Calculated properties

1. Ge7C [P-43m, no. 215]: GGA-PBEsol formation enthalpy 0.31 eV atom⁻¹